otherwise clean Ge(001)-2×1, reaction CH2CH(CH3)2* → H* + CH2C(CH3)2(g) (β-hydride elimination; the group's β H atom goes to a surface Ge atom that is two bonds from its site) at the two atoms of one dimer (Ge-CH2CH(CH3)2 and Ge-H), 2.56 nm² cell by transition-state theory on rev-vdW-DF2//r2SCAN+rVV10 (remark: not checked against measurements; the products lie above the transition state) → log10[k(300 °C)/s⁻¹] 2.6, log10[k(400 °C)/s⁻¹] 4.2, log10[k(500 °C)/s⁻¹] 5.4
Si$_{0.25}$Ge$_{0.75}$(001) 2×1 surface with spectator H adatoms away from the reaction site, reaction Cl* + H* → HCl(g) (recombinative desorption) at neighbouring atoms of two dimers in one row (Si-Cl and Si-H), periodic surface cell, 2.51 nm² by transition-state theory on rev-vdW-DF2//r2SCAN+rVV10 (remark: r2SCAN+rVV10 missed its lab check on barriers; a lower path may exist; one random arrangement of the alloy; the products lie above the transition state) → log10[k(300 °C)/s⁻¹] -9.8, log10[k(400 °C)/s⁻¹] -6.3, log10[k(500 °C)/s⁻¹] -3.7
α-cristobalite SiO2(101) with 4.9 single silanols per nm², reaction O-Ni(dmap)* + H2O → O-Ni(OH)* + Hdmap (co-reactant's ligand exchange; following O-H* + Ni(dmap)2 → O-Ni(dmap)* + Hdmap; the grafted Ni is bonded to one O of the surface; dmap = 1-dimethylamino-2-propoxo), 1.63 nm² cell by transition-state theory on RPBE//r2SCAN+rVV10 (remark: r2SCAN+rVV10 missed its lab check on barriers; a higher saddle may lie on the way; the products lie above the transition state; the reference surface isn't in its lowest form; the reference surface relaxed to a lower form) → log₁₀ of the first-order rate constant for reaction from the adsorbed state, in s⁻¹, at 300 °C 7.8, log₁₀ of the first-order rate constant for reaction from the adsorbed state, in s⁻¹, at 400 °C 8.5
hydroxylated wurtzite ZnO(10-10), with 3.0 terminal OH, 3.0 bridging OH and 3.0 H2O per nm², reaction O-H* + SiH(NMe2)3 → O-SiH(NMe2)2* + HNMe2 (first ligand exchange), 1.34 nm² cell by transition-state theory on rev-vdW-DF2//r2SCAN+rVV10 (remark: r2SCAN+rVV10 missed its lab check on barriers; a higher saddle may lie on the way; a lower path may exist) → log₁₀ of the first-order rate constant for reaction from the adsorbed state, in s⁻¹, at 100 °C 5.7, log₁₀ of the first-order rate constant for reaction from the adsorbed state, in s⁻¹, at 200 °C 7.2, log₁₀ of the first-order rate constant for reaction from the adsorbed state, in s⁻¹, at 300 °C 8.1, log₁₀ of the first-order rate constant for reaction from the adsorbed state, in s⁻¹, at 400 °C 8.8
2×1-reconstructed Si(100) surface with each dimer atom capped by a single hydrogen atom, reaction Si-H* + Ga(NMe2)3 → Si-Ga(NMe2)2* + HNMe2 (ligand exchange on a hydrogen-ended surface), slab area 1.18 nm² per cell by transition-state theory on HSE06-D3(BJ)//r2SCAN+rVV10 (remark: not checked against measurements) → log10 of the first-order rate constant in s⁻¹ for barrier crossing from the adsorbed state at 100 °C 4.7, log10 of the first-order rate constant in s⁻¹ for barrier crossing from the adsorbed state at 200 °C 6.5, log10 of the first-order rate constant in s⁻¹ for barrier crossing from the adsorbed state at 300 °C 7.7, log10 of the first-order rate constant in s⁻¹ for barrier crossing from the adsorbed state at 400 °C 8.5
hydroxylated rutile SnO$_{2}$(110) with terminal OH at 4.7 nm⁻² and bridging OH at 4.7 nm⁻², reaction O-H* + SnEt4 → O-SnEt3* + C2H6 (first ligand exchange), periodic surface cell, 1.29 nm² by transition-state theory on r2SCAN+rVV10 (remark: this method missed its lab check on barriers; other bonds change too; sensitive to the slab's thickness) → log₁₀ of the first-order rate constant for reaction from the adsorbed state, in s⁻¹, at 100 °C -0.6, log₁₀ of the first-order rate constant for reaction from the adsorbed state, in s⁻¹, at 200 °C 2.2, log₁₀ of the first-order rate constant for reaction from the adsorbed state, in s⁻¹, at 300 °C 4.1, log₁₀ of the first-order rate constant for reaction from the adsorbed state, in s⁻¹, at 400 °C 5.3
hydroxylated bixbyite In2O3(111), with 3.4 bridging OH per nm², reaction O-H* + SnCl4 → O-SnCl3* + HCl (first ligand exchange), 1.78 nm² cell by transition-state theory on r2SCAN+rVV10 (remark: this method missed its lab check on barriers; a lower path may exist; the products lie above the transition state) → log₁₀ of the first-order rate constant for reaction from the adsorbed state, in s⁻¹, at 100 °C -4.5, log₁₀ of the first-order rate constant for reaction from the adsorbed state, in s⁻¹, at 200 °C -0.7, log₁₀ of the first-order rate constant for reaction from the adsorbed state, in s⁻¹, at 300 °C 1.8, log₁₀ of the first-order rate constant for reaction from the adsorbed state, in s⁻¹, at 400 °C 3.5
F-covered Mo(110) (8.0 F atoms per nm² on the terrace), etch step *MoF5 + *F → MoF6(g) (the Mo is an adatom, and takes F from the terrace), 1.12 nm^2 surface supercell by transition-state theory on r2SCAN+rVV10 (remark: not checked against measurements; a higher saddle may lie on the way; a lower path may exist; the products lie above the transition state; the saddle may be that of another motion) → lg(k/s⁻¹) for passage over the barrier at 25 °C -8.6, lg(k/s⁻¹) for passage over the barrier at 250 °C 0.2, lg(k/s⁻¹) for passage over the barrier at 600 °C 4.9
hydroxyl-covered α-Al$_{2}$O$_{3}$(0001) surface bearing 15.3 bridging OH groups nm⁻², reaction Ni(CO)4 → Ni(CO)3* + CO (neutral ligand's displacement), periodic surface cell, 1.37 nm² by transition-state theory on r2SCAN+rVV10 (remark: not checked against measurements) → log₁₀ of the first-order rate constant for reaction from the adsorbed state, in s⁻¹, at 300 °C 4.5, log₁₀ of the first-order rate constant for reaction from the adsorbed state, in s⁻¹, at 400 °C 5.9
amorphous Si$_{3}$N$_{4}$ substrate covered with NH$_{2}$ at 4.3 per nm² and NH at 4.3 per nm², etch step (*N)2(*NH)SiF + HF(g) + H2O(g) → (*N)(*NH)SiF2 + *NH + H2O(g) (HF breaking the Si-N back bond (to *N), with H2O as the proton's relay), site: Si, initial bonds: F 1.61 Å, N 1.70 Å, N 1.78 Å, N 1.82 Å, bond broken: 1.78 Å, cell area: 1.16 nm² by transition-state theory on HSE06-D3(BJ)//r2SCAN+rVV10 (remark: r2SCAN+rVV10 missed its lab check on barriers; a lower path may exist; its edge-sharing tetrahedra may be unusually reactive; one patch of a glass that a learned potential made; one site of one small amorphous model; the surface is metastable, as it has a lower form) → base-10 logarithm of the first-order rate constant in s⁻¹ for reaction of the adsorbed reactant at 25 °C -19.9, base-10 logarithm of the first-order rate constant in s⁻¹ for reaction of the adsorbed reactant at 250 °C -6.1, base-10 logarithm of the first-order rate constant in s⁻¹ for reaction of the adsorbed reactant at 600 °C 1.3
F-terminated Si$_{0.5}$Ge$_{0.5}$(100)-(2×1) with one F per dimer atom, etch step (*Si)SiF3 + *Ge-F → *Si-*Ge + SiF4(g), where the two that stay were already bonded before the step (SiF4 leaving, with a neighbour's F; once the site has reacted with 2 F2), at the Si initially coordinated to three F (1.56, 1.58, 1.60 Å) and one Si (2.33 Å), cleavage of its 2.33 Å bond, 1.22 nm² surface cell by transition-state theory on HSE06-D3(BJ)//r2SCAN+rVV10 with a ωB97M-V cluster correction (remark: r2SCAN+rVV10 missed its lab check on barriers; one random arrangement of the alloy) → barrier-crossing rate constant at 25 °C, expressed as log10(k/s⁻¹) -2.7, barrier-crossing rate constant at 250 °C, expressed as log10(k/s⁻¹) 3.9, barrier-crossing rate constant at 600 °C, expressed as log10(k/s⁻¹) 7.4
bare cubic TaN(100), distorted, reaction MoO2Cl2 → MoO2Cl* + Cl* (dissociative adsorption), periodic surface cell, 1.54 nm² by transition-state theory on RPBE//r2SCAN+rVV10 (remark: r2SCAN+rVV10 missed its lab check on barriers; its electronic state is in doubt; other bonds change too; the ideal slab's distortion is peculiar to this cell; the saddle may be that of another motion) → log₁₀ of the first-order rate constant for reaction from the adsorbed state, in s⁻¹, at 100 °C -1.0, log₁₀ of the first-order rate constant for reaction from the adsorbed state, in s⁻¹, at 200 °C 1.9, log₁₀ of the first-order rate constant for reaction from the adsorbed state, in s⁻¹, at 300 °C 3.8, log₁₀ of the first-order rate constant for reaction from the adsorbed state, in s⁻¹, at 400 °C 5.1
a-HfOF$_{2}$, ligand transfer F* + AlCl(CH3)2 → Cl* + AlF(CH3)2, which hands Cl to a top Hf atom (originally bonded to 6 F), 1.39 nm^2 surface supercell by transition-state theory on ωB97M-V//r2SCAN+rVV10 (remark: r2SCAN+rVV10 missed its lab check on barriers; a lower path may exist; one site of one small amorphous model; the barrier may be largely the molecule's release from another site; the products lie above the transition state) → log10 of the first-order rate constant in s⁻¹ for reaction of the adsorbed reactant at 150 °C -1.0, log10 of the first-order rate constant in s⁻¹ for reaction of the adsorbed reactant at 250 °C 1.4, log10 of the first-order rate constant in s⁻¹ for reaction of the adsorbed reactant at 350 °C 3.0
hydroxylated monoclinic HfO2(-111), with 2.3 terminal OH and 2.3 bridging OH per nm², reaction O-H* + O-SiH2(NEt2)* → (O)2SiH2* + HNEt2 (later ligand exchange; following O-H* + SiH2(NEt2)2 → O-SiH2(NEt2)* + HNEt2; the grafted Si is bonded to one O of the surface), 1.31 nm² cell by transition-state theory on HSE06-D3(BJ)//r2SCAN+rVV10 (remark: r2SCAN+rVV10 missed its lab check on barriers; other bonds change too; the products lie above the transition state) → lg(k/s⁻¹) for passage through the transition state at 100 °C 4.1, lg(k/s⁻¹) for passage through the transition state at 200 °C 6.0, lg(k/s⁻¹) for passage through the transition state at 300 °C 7.2, lg(k/s⁻¹) for passage through the transition state at 400 °C 8.1
otherwise clean (110)-oriented InAs surface, reaction C2H5* + H* → C2H6(g) (recombinative desorption) at two bonded surface atoms (In-C2H5 and As-H), periodic surface cell, 1.57 nm² by transition-state theory on ωB97M-V//r2SCAN+rVV10 (remark: r2SCAN+rVV10 missed its lab check on barriers) → log10[k(400 °C)/s⁻¹] 0.3, log10[k(550 °C)/s⁻¹] 2.6, log10[k(700 °C)/s⁻¹] 4.2
Rh(111) surface, no adsorbates or surface termination groups, reaction RuO4 → RuO3* + O* (dissociative adsorption), periodic surface cell, 0.99 nm² by transition-state theory on r2SCAN+rVV10 (remark: this method missed its lab check on barriers; a barrierless path may exist; r2SCAN+rVV10's magnetism here may be an artefact) → log₁₀ of the first-order rate constant for reaction from the adsorbed state, in s⁻¹, at 100 °C 4.7, log₁₀ of the first-order rate constant for reaction from the adsorbed state, in s⁻¹, at 200 °C 6.4, log₁₀ of the first-order rate constant for reaction from the adsorbed state, in s⁻¹, at 300 °C 7.5, log₁₀ of the first-order rate constant for reaction from the adsorbed state, in s⁻¹, at 400 °C 8.3
otherwise H-passivated Ge(001)-2×1 surface, reaction F* + H* → HF(g) (recombinative desorption) at neighbouring atoms of two dimers in one row (Ge-F and Sn-H), periodic surface cell, 2.56 nm² by transition-state theory on RPBE//r2SCAN+rVV10 (remark: r2SCAN+rVV10 missed its lab check on barriers) → log10[k(300 °C)/s⁻¹] 1.1, log10[k(400 °C)/s⁻¹] 2.9, log10[k(500 °C)/s⁻¹] 4.2
Pt(111), with a quarter layer of O in fcc hollows (2×2), reaction Pt(MeCp)Me3 → C9H15Pt* + H* (dissociative adsorption), 1.07 nm² cell by transition-state theory on r2SCAN+rVV10 (remark: this method missed its lab check on barriers; its electronic state is in doubt) → log₁₀ of the first-order rate constant for reaction from the adsorbed state, in s⁻¹, at 100 °C -0.4, log₁₀ of the first-order rate constant for reaction from the adsorbed state, in s⁻¹, at 200 °C 2.4, log₁₀ of the first-order rate constant for reaction from the adsorbed state, in s⁻¹, at 300 °C 4.2, log₁₀ of the first-order rate constant for reaction from the adsorbed state, in s⁻¹, at 400 °C 5.5
OH-terminated anatase TiO$_{2}$(001) with 4.7 terminal OH groups per nm², reaction O-H* + TiI4 → O-TiI3* + HI (first ligand exchange), periodic surface cell, 1.28 nm² by transition-state theory on HSE06-D3(BJ)//r2SCAN+rVV10 (remark: r2SCAN+rVV10 missed its lab check on barriers; a lower path may exist; the products lie above the transition state; the saddle may be that of another motion) → log₁₀ of the first-order rate constant for crossing the barrier from an intermediate, in s⁻¹, at 100 °C -2.2, log₁₀ of the first-order rate constant for crossing the barrier from an intermediate, in s⁻¹, at 200 °C 1.1, log₁₀ of the first-order rate constant for crossing the barrier from an intermediate, in s⁻¹, at 300 °C 3.3, log₁₀ of the first-order rate constant for crossing the barrier from an intermediate, in s⁻¹, at 400 °C 4.8
otherwise H-covered 4H-SiC(000-1) with bilayer steps, reaction BH2* → BH* + H* (decomposition of an adsorbed fragment; the group's H moves to a surface Si atom that is two bonds from its site) at two neighbouring atoms of a step's edge (Si-BH2 and bare Si), 2.62 nm² cell by transition-state theory on r2SCAN+rVV10 (remark: this method missed its lab check on barriers; a higher saddle may lie on the way) → log10[k(1100 °C)/s⁻¹] 10.3, log10[k(1350 °C)/s⁻¹] 10.7, log10[k(1600 °C)/s⁻¹] 10.9
clean Al0.25Ga0.75N(0001) with N adatoms, reaction 2 N (adatoms) → N2(g) (desorption of a group V dimer) at two adatoms in neighbouring hollows (bare N and bare N), not counting the cost of moving one adatom there from the 2×2 pattern, 1.04 nm² cell by transition-state theory on rev-vdW-DF2//r2SCAN+rVV10 (remark: not checked against measurements; a higher saddle may lie on the way; a spin crossing wasn't calculated; its electronic state is in doubt; one random arrangement of the alloy) → log10[k(700 °C)/s⁻¹] 2.0, log10[k(900 °C)/s⁻¹] 4.0, log10[k(1100 °C)/s⁻¹] 5.4